Computed values

Calculations on H incorporated on the As sublattice (H<sub>As</sub>) in ordered AlSb<sub>0.5</sub>As<sub>0.5</sub> [#115] (an ordered alloy) with HSE06 (remark: spin-orbit coupling matters here, and is left out; a charge may not be stable) yield a transition level above valence band (0/-2) of 1.29 eV and a transition level below conduction band (0/-2) of 0.05 eV.